Q: What does r²SCAN give for AlMg3CuS5 (No. 160)?
A: The density is 2.98 g/cm³, the energy above competing phases is 79 meV/atom and the cohesive energy is 4.05 eV/atom.